transition-state theory on rev-vdW-DF2//r²SCAN+rVV10 run on Cu2O(100) with 5.6 bridging OH per nm² (a model of copper's native oxide), reaction O-H* + MoCp2H2 → O-MoH2(C5H5)* + CpH (with that O pulled off the surface; MoCp2H2 = bis(cyclopentadienyl)dihydridomolybdenum), 1.43 nm² cell, gas at 10 Pa (remark: this method missed its lab check on sticking probabilities; other bonds change too; with estimated vibrations) finished: common logarithm of the rate coefficient for the reverse process (per second) at 250 °C = 4.7
rev-vdW-DF2 run on β-Si3N4(0001) functionalized with NH2 at 6.0/nm² and NH at 6.0/nm², band of the symmetric C-H stretch of CH3 bonded to N (one mode per cell) at the reacting site after the step N-H* + SiMe2(NMe2)2 → N-SiMe(NMe2)2* + CH4, supercell cross-section 1.5 nm² (remark: the product may have lower forms) finished: average length of the stretching bonds = 1.111 Å
PBEsol run on hydroxylated α-Al2O3(0001), with 15.3 bridging OH per nm², band of the O-H stretch of OH bonded to two Al (one mode per cell) at the reacting site after the step O-H* + O-MoF5* → (O)2MoF4* + HF (earlier: MoF6 binds at O-H and loses F as HF), 1.4 nm² cell (remark: the product may have lower forms) finished: average length of the stretching bonds = 0.971 Å
rev-vdW-DF2 run on Q³ α-cristobalite SiO2(101) surface (4.9 SiOH nm⁻²), band of the Si-O stretch of OH bonded to Hf and Si (mixed with the motion of the slab's own bonds; one mode per cell) at the reacting site before the step O-HfCl3* + H2O → O-HfCl2(OH)* + HCl (earlier: HfCl4 binds at O-H and loses Cl as HCl), supercell cross-section 1.6 nm² (remark: such values missed their lab check in r2SCAN+rVV10; less sure, as it couples to atoms that were held) finished: harmonic frequency = 799 cm⁻¹
rev-vdW-DF2 run on reaction Al(C2H5)2(EtCp)* → Al(C2H5)(EtCp)* + C2H5* on Al/Ir-terminated IrAl(110) (remark: this method puts whole depositions too far uphill) finished: ΔrE for separately adsorbed species = -0.23 eV
r²SCAN run on amorphous In-Zn-O with In:Zn = 1:3, H atom (of a hydroxyl; nearest O at 0.974 and 2.10 Å; its O has Zn at 2.16 Å (which has 4 O), In at 2.25 Å (5 O), Zn at 2.26 Å (5 O)) at interstitial H (charge +1; as a hydroxyl; nearest metals Zn at 2.2 Å, Zn at 2.3 Å, In at 2.7 Å, In at 2.8 Å and Zn at 2.9 Å) (remark: such values missed their lab check, which had only other elements; a learned potential made the glass) finished: C_Q(²H) = 0.272 MHz, quadrupolar asymmetry = 0.06
r²SCAN run on nitrogen substituting for oxygen in amorphous indium gallium zinc oxide (In:Ga:Zn = 2:1:1), O site originally coordinated by three In atoms at 2.02, 2.06 and 2.12 Å (remark: a learned potential made the glass; not checked against measurements, and a related check on crystals missed; one site in one model) finished: O vacancy filling energy relative to ½N2 (q = 0 empty, q = -1 filled, EF at the CBM, negative if exothermic) = 1.75 eV, O vacancy filling energy relative to ½N2 (q = +2 empty, q = -1 filled, EF at the CBM, negative if exothermic) = 1.57 eV
r²SCAN+rVV10 run on clean (100) surface of TiN, reaction [C5H4N]* + Ru(EtCp)2 → EtCp* + [C5H4N]Ru(EtCp)* (Ru(EtCp)2 = bis(ethylcyclopentadienyl)ruthenium) at a full inhibitor layer of pyridine (bound by pyridine → C5H4N* + ½ H2; 4.5 per nm²), simulation cell cross-section 1.78 nm² (remark: not checked against measurements; from a constrained structure, not a true saddle) finished: transition-state energy relative to the separated reactants = 7.68 eV, ΔE‡ (from the adsorbed state) = 8.38 eV
LDA run on t-phase HfO2 (P42/nmc) with 12.5% Eu (cation-site basis) and 3.12% compensating O vacancies (O-site basis), unstressed, disorder represented by a single Hf28Eu4O62 quasirandom cell (remark: the same calculation in r2SCAN+rVV10 missed its lab check; the tetragonal cell is distorted, and is tetragonal only on average) finished: mean static k value at fixed strain = 34.3, smallest eigenvalue of the static εr tensor at zero strain change = 28.7, intermediate principal static κ at fixed strain = 34.8, ε_max^S (static, largest principal value) = 39.4
HSE06 on r²SCAN geometries run on low-density a-InGaZnO4 model with ρ = 4.75 g·cm⁻³, O atom (bonded to 2 Ga and 1 Zn; 3.99 Å from the defect) at an O vacancy (charge +2; the missing O was bonded to 2 In and 1 Zn; nearest metals Zn at 2.4 Å, Zn at 2.8 Å, In at 2.9 Å, Ga at 3.9 Å and Zn at 4.0 Å) (remark: such values missed their lab check; a learned potential made the glass; includes a lasting rearrangement of the glass; the sign means little, as η is near 1) finished: C_Q (e²qQ/h) of ¹⁷O = 3.88 MHz
optB88-vdW//rev-vdW-DF2 run on NO adsorbed on Mo(321), cell cross-section 1.11 nm^2 (remark: at best metastable in rev-vdW-DF2) finished: mean adsorption energy per adsorbate at 0.9 per nm² (negative values mean binding) = -3.59 eV, mean adsorption energy per adsorbate at 3.6 per nm² (negative values mean binding) = -3.68 eV
r²SCAN run on amorphous In-Ga-Zn oxide (In:Ga:Zn = 3:2:1), O atom (neighbours Ga at 1.93 Å (which has 4 O), In at 2.25 Å (6 O), Zn at 2.25 Å (5 O), In at 2.32 Å (5 O), In at 2.55 Å (6 O); 2.96 Å from the defect) at an O vacancy (charge +1; the missing O was bonded to 1 In, 1 Ga and 1 Zn; nearest metals In at 2.2 Å, Ga at 2.5 Å, Zn at 2.6 Å, Zn at 2.7 Å and In at 3.4 Å) (remark: a learned potential made the glass; it may ionize in a larger cell; this form is never the stable one in HSE06) finished: s-orbital spin population in the atom's PAW sphere = 0.012 electrons, p-orbital spin population in the atom's PAW sphere = 0.020 electrons
HSE06 run on cubic yttrium(III) oxide, point defect V_Y, charge state +1, S = 1, Y site with 6 O neighbors at 2.28 Å on average, approximate C1 symmetry (remark: the state is in doubt) finished: N↑ − N↓ summed over all O atoms = 2.02 electrons, N↑ − N↓ summed over all Y atoms = -0.02 electrons
LAK + Boltzmann transport with a constant mean free path run on LiMgPdSn (space group F-43m, #216), r2SCAN-relaxed structure (remark: not checked against measurements) finished: three-axis-averaged transverse orbital Δρ/ρ(0) at Bℓ = 100 T nm (ℓ the mean free path) = 0.58 %, three-axis-averaged transverse orbital Δρ/ρ(0) at Bℓ = 1000 T nm (ℓ the mean free path) = 20 %, orbital magnetoresistance with field parallel to current (average of three axes, B times mean free path = 100 T nm) = 0.46 %, orbital magnetoresistance with field parallel to current (average of three axes, B times mean free path = 1000 T nm) = 17 %
rev-vdW-DF2 run on hydroxylated (0001) surface of wurtzite ZnO with 5.6 bridging OH groups per nm², band of the O-H stretch of OH bonded to three Zn (3 modes per cell) at the reacting site before the step O-H* + MoO2Cl2 → O-MoO2Cl* + HCl, supercell cross-section 1.1 nm² (remark: not checked against measurements; the slab has an unscreened polarization field) finished: surface-normal component of the infrared intensity per cell = 2.5 km/mol
PBEsol run on anatase TiO2 with 1 Te for Ti in 8 formula units, stress-free, space group Cm, the ideal anatase cell's axes a ≤ b, single domain at 0 K and fixed strain (remark: the same calculation in r2SCAN+rVV10 missed its lab check; functionals disagree on whether it's polar; the cell is polar, so this may be a frozen ferroelectric's response; the gap is narrow, which makes responses unsure) finished: mean static relative permittivity = 69.5, static relative permittivity along the a axis = 87.5, εb(0) = 82.3, static permittivity εc = 38.6
transition-state theory on PBEsol run on single H adatom on the Rh(111) surface (remark: the same calculation in r2SCAN+rVV10 missed its lab check on barriers) finished: hopping rate per path in the easiest direction at 25 °C = 1.3e+11 s⁻¹, hopping rate per path in the easiest direction at 100 °C = 3.3e+11 s⁻¹
binary-encounter-Bethe (BEB) theory on Hartree-Fock orbitals with an ωB97M-V threshold run on gaseous TaHF4, name: tetrafluorohydridotantalum (remark: not checked against measurements; Hartree-Fock's electronic state may differ from DFT's) finished: electron-impact TICS at 15 eV = 0.154 Å², electron-impact TICS at 20 eV = 0.737 Å², electron-impact TICS at 30 eV = 3.03 Å², electron-impact TICS at 50 eV = 5.52 Å², electron-impact TICS at 70 eV = 6.66 Å², electron-impact TICS at 100 eV = 7.25 Å²
r²SCAN+rVV10 run on non-polar orthorhombic (Pbcn) HfO2, stress-free finished: cell volume per cation = 36.43 Å3
rev-vdW-DF2//r²SCAN+rVV10 run on hydroxylated monoclinic ZrO2(-111) with 4.5 bridging OH nm⁻², reaction MoCl5 → MoCl4* + Cl* at a full inhibitor layer of acetic acid (bound by AcOH + OH* → C2H3O2* + H2O; 4.5 per nm²), simulation cell cross-section 1.33 nm² (remark: not checked against measurements; a surface atom is drawn up, over an unknown barrier; other bonds change too) finished: reaction energy from the separated reactants to the adsorbed products = -1.17 eV
RPBE//rev-vdW-DF2 run on reaction Ni(dmap)2(g) + SiH4(g) → NiSi(s) + 2 CH3N(CH3)CH2C(CH3)O(g) + 3 H2(g), dmap: 1-dimethylamino-2-propoxide (remark: this method missed its lab check, putting depositions too far uphill) finished: electronic reaction energy ΔEr = -0.77 eV, ΔG at 200 °C with each gas at 1 bar = -3.52 eV, ΔG at 300 °C with each gas at 1 bar = -4.01 eV, ΔG at 400 °C with each gas at 1 bar = -4.51 eV
r²SCAN-D4//ωB97X-D3(BJ) run on CF2Cl⁻ + I dissociation channel of electron attachment to an isolated CF2ClI molecule (remark: not checked against measurements) finished: thermodynamic threshold energy at 0 K = 0.07 eV
DD-PBE0 run on interstitial O in amorphous In-Ga-Zn oxide (In:Ga:Zn = 2:1:2), at a site where it rests at charge 0 as a peroxide ion, with O bonded to Zn at 1.99 Å, Zn at 2.05 Å, and O bonded to Ga at 2.10 Å, In at 2.24 Å, Zn at 2.25 Å (remark: a learned potential made the glass; not checked against measurements, and a related check on crystals missed; one site in one model) finished: trap depth Ec − Et (-2/0) = 1.05 eV, trap level Et − Ev (-2/0) = 2.02 eV
r²SCAN+rVV10//rev-vdW-DF2 run on cyclo[CH(SiI)CHCHCHCH] adsorbed on Si-terminated hexagonal MoSi2(10-11) (remark: the same calculation in rev-vdW-DF2 missed its lab check) finished: formation energy w.r.t. HI(g) + SiH4(g) + CH4(g) + H2(g) = 3.68 eV